Calculated properties

r²SCAN run on chalcopyrite copper gallium telluride, neutral Ga self-interstitial (Ga_i), 32-atom host supercell finished: largest host-atom relaxation distance = 0.236 Å
r²SCAN run on Ac2NOCl (P3m1), neutral N interstitial, 30-atom cell finished: largest host-atom relaxation distance = 1.231 Å
r²SCAN run on ZrPtNi4 (F-43m), neutral N interstitial, 24-atom cell finished: largest host-atom relaxation distance = 0.248 Å
r²SCAN run on AgNa2SbCl6 (R3), neutral O interstitial (O_i), 40-atom host supercell finished: largest host-atom relaxation distance = 0.739 Å
r²SCAN run on Al4PdY5 (P4/mmm), neutral C interstitial (C_i), 40-atom host supercell finished: largest host-atom relaxation distance = 0.159 Å
r²SCAN run on Al3GaSc4N8 (Cm), neutral Ga self-interstitial (Ga_i), 32-atom host supercell finished: largest host-atom relaxation distance = 2.391 Å
r²SCAN run on Zn2RhLa6 (P-62m), neutral O interstitial (O_i), 27-atom host supercell finished: largest host-atom relaxation distance = 0.434 Å
r²SCAN run on WPt2Ge3 (Pmc21), neutral Ge interstitial, 24-atom cell finished: largest host-atom relaxation distance = 1.568 Å
r²SCAN run on Cs2Te3 (Immm), neutral Cs interstitial, 35-atom cell finished: largest host-atom relaxation distance = 1.550 Å
r²SCAN run on In6NPAs4 (Pm), neutral Cu interstitial (Cu_i), 24-atom host supercell finished: largest host-atom relaxation distance = 0.795 Å